First-principles data

r2SCAN on HSE06 geometries gives Zn-site Ni (Ni(Zn)) in B4 ZnO (charge 0, spin 1, about Cs symmetry, nucleus: Ni with 4 O at 1.96 to 1.99 Å, part of the defect and with the most spin) (remark: transition-metal guests' couplings missed their lab check; much of the isotropic part may be the PAW potential's error; the orbital term is left out, and may be large) an isotropic ⁶¹Ni hyperfine coupling a of 50.7 MHz.

DD-PBE0 on HSE06 geometries predicts that a complex of B at a substitutional site and a Ni interstitial (B(Si)–Ni(i)) in c-Si (charge 0, spin 1/2, about Cs symmetry, nucleus: Ni with 1 B at 2.10 Å and 7 Si at 2.44 to 2.77 Å, part of the defect and with the most spin) (remark: transition-metal guests' couplings missed their lab check; another electronic state than HSE06's; much of the isotropic part may be the PAW potential's error; the orbital term is left out, and may be large) has an isotropic ⁶¹Ni hyperfine coupling a of 14.5 MHz.